DFT results

Q: What does RPBE-D3//r2SCAN+rVV10 give for pyridine adsorbed on fluorinated α-Al2O3(1-102), with 8.2 terminal F and 8.2 bridging F per nm² (coverage 0.82 per nm², intact) (remark: not checked against measurements; the surface is metastable, as it has a lower form; a bond of the surface opens)?
A: The ΔE_ads (negative means binding) is -2.25 eV.

Q: What does r2SCAN+rVV10//rev-vdW-DF2 give for NH3 adsorbed on Ru(10-15) precovered with 2.2 tmm per nm² (1.35 nm² cell, tmm: trimethylenemethane) (remark: the same calculation in rev-vdW-DF2 missed its lab check on clean surfaces; the layer rearranges into a lower form than its reference; the layer has a lower arrangement that the search missed; the search may have missed a lower arrangement of the layer)?
A: The binding energy to the surface (negative if bound) is -1.17 eV and the ΔE_ads relative to the clean surface (positive = weaker adsorption) is 0.31 eV.

Q: What does RPBE-D3//r2SCAN+rVV10 give for MoO2Cl2 adsorbed on bare rutile-phase GeO2(110) (molecular adsorption, coverage 0.93 nm⁻²) (remark: not checked against measurements; depends on the slab's thickness)?
A: The ΔE_ads (negative means binding) is -1.13 eV.

Task: estimate the r2SCAN+rVV10 result for C2H6/m-HfO2(001) (clean surface) (molecular adsorption, coverage 0.95 nm⁻²) (remark: the surface is metastable, as it has a lower form).
Answer: ΔE_ads (negative means binding) -0.41 eV

Task: estimate the RPBE//rev-vdW-DF2 result for N2 adsorbed on Ir(111) with an Cl precoverage of 7.8 nm⁻² (cell cross-section 1.03 nm^2) (remark: the same calculation in rev-vdW-DF2 missed its lab check on clean surfaces; the layer rearranges into a higher form than its reference, and a lower one may exist; the search may have missed a lower arrangement of the layer).
Answer: binding energy to the surface (negative if bound) 0.43 eV and ΔE_ads relative to the clean surface (positive = weaker adsorption) 0.60 eV

Task: estimate the RPBE//rev-vdW-DF2 result for Rh(CH2CHCH2)(CO)2 adsorbed on Al/Rh-terminated RhAl(110) precovered with 2.0 CH3CH(CH2)CH3 per nm² (1.01 nm² cell) (remark: the same calculation in rev-vdW-DF2 missed its lab check on clean surfaces; the layer rearranges into a higher form than its reference, and a lower one may exist).
Answer: binding energy to the surface (negative if bound) -0.85 eV and ΔE_ads relative to the clean surface (positive = weaker adsorption) 0.62 eV

Task: estimate the ωB97M-V//r2SCAN+rVV10 result for MoF6 adsorbed on hydroxylated bixbyite In2O3(111), with 3.4 bridging OH per nm² (coverage 0.56 per nm², intact) (remark: not checked against measurements; at best metastable, as a reacted form is lower in r2SCAN+rVV10; a bond of the surface opens).
Answer: ΔE_ads (negative means binding) -2.18 eV

Q: What does rev-vdW-DF2 give for Ta(CH3)3Cl2 adsorbed on Si-terminated TaSi2(10-12) precovered with 6.5 I per nm² (1.53 nm² cell) (remark: this method missed its lab check on clean surfaces; the surface itself rearranges; an adsorbed state may be short-lived; the search may have missed a lower arrangement of the layer)?
A: The binding energy to the surface (negative if bound) is -0.46 eV.

Task: estimate the r2SCAN+rVV10//rev-vdW-DF2 result for Si2H6 on Si-terminated C54 TiSi2(111) with preadsorbed C6H6 (1.7 nm⁻²) (cell cross-section 1.82 nm^2) (remark: the same calculation in rev-vdW-DF2 missed its lab check on clean surfaces; an adsorbed state may be short-lived; it may split as it lands).
Answer: binding energy to the surface (negative if bound) -0.69 eV

Q: What does r2SCAN+rVV10//rev-vdW-DF2 give for CH3CH2I adsorbed on Mo(110) with a precoverage of 1.7 C6H6 nm⁻² (cell cross-section 1.75 nm^2) (remark: the same calculation in rev-vdW-DF2 missed its lab check on clean surfaces)?
A: The binding energy to the surface (negative if bound) is -1.41 eV.

Q: What does rev-vdW-DF2//r2SCAN+rVV10 give for Mo(CO)6 on free-standing monolayer MoS2 with 1/16 of the top-layer S atoms removed (molecular adsorption, coverage 0.72 nm⁻²) (remark: not checked against measurements; at best metastable, as a reacted form is lower in r2SCAN+rVV10)?
A: The ΔE_ads (negative means binding) is -0.40 eV.

Task: estimate the RPBE//rev-vdW-DF2 result for SiH3Cl adsorbed on Ru/Si-terminated CsCl-type RuSi(110) precovered with 3.1 PF3 per nm² (cell cross-section 0.97 nm^2) (remark: the same calculation in rev-vdW-DF2 missed its lab check on clean surfaces; it may split as it lands).
Answer: binding energy to the surface (negative if bound) -0.30 eV

Task: estimate the HSE06-D3//r2SCAN+rVV10 result for Mo(CO)6 adsorbed on Ge(100)-(2×1) with one OH and one H per dimer, all OH on the same side of the row (molecular adsorption, coverage 0.78 nm⁻²) (remark: not checked against measurements).
Answer: ΔE_ads (negative means binding) -0.67 eV

Q: What does rev-vdW-DF2 give for surface-bound AlF3 on aluminum-terminated NiAl(100) (remark: this method missed its lab check)?
A: The binding energy to the surface (negative if bound) is -2.73 eV and the formation energy (reference species: Al(s), HF(g), H2(g)) is -6.45 eV.

Task: estimate the r2SCAN+rVV10 result for BCl3/GaN(10-10) with Ga–F capping on every top Ga and N–H capping on every top N (molecular adsorption, coverage 1.01 nm⁻²) (remark: not checked against measurements; at best metastable, as a reacted form is lower in r2SCAN+rVV10).
Answer: ΔE_ads (negative means binding) -0.53 eV

Q: What does ωB97M-V//r2SCAN+rVV10 give for CH4 adsorbed on hydroxylated tetragonal SrTiO3(001), SrO-terminated, with 3.3 OH bridging two Sr and 3.3 lattice OH per nm² (molecular adsorption, coverage 0.83 nm⁻²) (remark: not checked against measurements; the real surface's reconstruction is left out; the surface is metastable, as it has a lower form)?
A: The ΔE_ads (negative means binding) is -0.24 eV.

Q: What does rev-vdW-DF2 give for Al(CH3)3* on RuAl(100) (Al-terminated) with 13.0 F per nm² pre-adsorbed (cell cross-section 1.07 nm^2) (remark: this method missed its lab check on clean surfaces; the surface itself rearranges; the layer rearranges into a higher form than its reference, and a lower one may exist)?
A: The binding energy to the surface (negative if bound) is -1.16 eV.

Q: What does RPBE-D3//r2SCAN+rVV10 give for adsorbed Cl2 on clean GaAs(110) (molecular adsorption, coverage 0.74 nm⁻²) (remark: the same calculation in r2SCAN+rVV10 missed its lab check; at best metastable, as a reacted form is lower in r2SCAN+rVV10)?
A: The ΔE_ads (negative means binding) is -0.65 eV.

Q: What does rev-vdW-DF2 give for Mo(N(CH3)2)4 adsorbed on Si-terminated tetragonal MoSi2(112) (remark: this method missed its lab check; some starts fell apart, so it may be short-lived)?
A: The binding energy to the surface (negative if bound) is -3.15 eV and the E_f (vs. Mo(s), CH4(g), NH3(g), H2(g)) is 6.05 eV.

Task: estimate the rev-vdW-DF2//r2SCAN+rVV10 result for hexafluoroacetylacetone (enol) adsorbed on Si(111), with one Cl on each top Si atom (molecular adsorption, coverage 0.87 nm⁻²) (remark: not checked against measurements).
Answer: ΔE_ads (negative means binding) -0.36 eV

Task: estimate the r2SCAN+rVV10//rev-vdW-DF2 result for Al(N(CH3)2)3 adsorbed on Al-terminated θ-CuAl2(001) precovered with 1.1 iPr-amd per nm² (1.83 nm² cell, iPr-amd: N,N'-diisopropylacetamidinate) (remark: the same calculation in rev-vdW-DF2 missed its lab check on clean surfaces; the surface itself rearranges).
Answer: binding energy to the surface (negative if bound) -2.88 eV and ΔE_ads relative to the clean surface (positive = weaker adsorption) 0.04 eV

Task: estimate the rev-vdW-DF2//r2SCAN+rVV10 result for adsorbed OH on clean InAs(110) (molecular adsorption, coverage 0.64 nm⁻²) (remark: the same calculation in r2SCAN+rVV10 missed its lab check).
Answer: ΔE_ads (negative means binding) -2.34 eV

Q: What does ωB97M-V//r2SCAN+rVV10 give for HCOOH on hydroxylated w-ZnO(0001) with 5.6 bridge-bonded OH per nm² (molecular adsorption, coverage 0.92 nm⁻²) (remark: not checked against measurements; the slab has an unscreened polarization field; at best metastable, as a reacted form is lower in r2SCAN+rVV10; a bond of the surface opens)?
A: The ΔE_ads (negative means binding) is -1.36 eV.

Task: estimate the r2SCAN+rVV10 result for Hf(NEtMe)4 adsorbed on bare β-Si3N4(0001) (coverage 0.67 per nm², intact) (remark: not checked against measurements; partly dissociated, with a bond stretched by over 18%; the surface is metastable, as it has a lower form).
Answer: ΔE_ads (negative means binding) -8.12 eV

Q: What does rev-vdW-DF2 give for surface-bound CH3CHCH2 on silicon-terminated Mo5Si3(110) (remark: this method missed its lab check)?
A: The binding energy to the surface (negative if bound) is -1.40 eV and the formation energy (reference species: CH4(g), H2(g)) is 1.44 eV.

Q: What does r2SCAN+rVV10 give for OH-adsorbed graphite(0001) (molecular adsorption, coverage 0.77 nm⁻²) (remark: not checked against measurements)?
A: The ΔE_ads (negative means binding) is -0.59 eV.

Q: What does rev-vdW-DF2 give for MgCp2 adsorbed on bare Cu(100) (coverage 0.99 per nm², intact) (remark: the same calculation in r2SCAN+rVV10 missed its lab check; at best metastable, as a reacted form is lower in r2SCAN+rVV10)?
A: The ΔE_ads (negative means binding) is -0.79 eV.

Q: What does rev-vdW-DF2//r2SCAN+rVV10 give for NH2 adsorbed on clean zinc-blende ZnS(110) (molecular adsorption, coverage 0.82 nm⁻²) (remark: the same calculation in r2SCAN+rVV10 missed its lab check)?
A: The ΔE_ads (negative means binding) is -1.21 eV.

Task: estimate the r2SCAN+rVV10//rev-vdW-DF2 result for O3 adsorbed on the (111) surface of Rh precovered with 2.5 Me-amd per nm² (1.57 nm² cell, Me-amd: N,N'-dimethylacetamidinate) (remark: the same calculation in rev-vdW-DF2 missed its lab check on clean surfaces; the energy of spin polarization is rev-vdW-DF2's; includes a transfer of charge that depends on the cell, and is probably overstated; an adsorbed state may be short-lived; only a state on top of the layer, and a chemisorbed one may have been missed; it may split as it lands; the slab's lower magnetic state isn't used).
Answer: binding energy to the surface (negative if bound) -1.30 eV

Task: estimate the RPBE//rev-vdW-DF2 result for SiF4 adsorbed on Pt(111) (remark: the same calculation in rev-vdW-DF2 missed its lab check).
Answer: binding energy to the surface (negative if bound) 0.13 eV and ΔEf (vs. HF(g), SiH4(g), H2(g)) -4.51 eV

Q: What does ωB97M-V//r2SCAN+rVV10 give for InMe3 adsorbed on α-quartz SiO2(0001) with 9.7 F per nm² (coverage 0.70 per nm², intact) (remark: not checked against measurements)?
A: The ΔE_ads (negative means binding) is -0.45 eV.

Task: estimate the r2SCAN+rVV10//rev-vdW-DF2 result for AlH3(N(CH3)3) adsorbed on Al-terminated γ-TiAl(110) precovered with 3.7 N(CH3)2 per nm² (cell cross-section 1.37 nm^2) (remark: the same calculation in rev-vdW-DF2 missed its lab check on clean surfaces; the layer rearranges into a higher form than its reference, and a lower one may exist; an adsorbed state may be short-lived; the slab's lower magnetic state isn't used).
Answer: binding energy to the surface (negative if bound) -1.60 eV and ΔE_ads relative to the clean surface (positive = weaker adsorption) 0.56 eV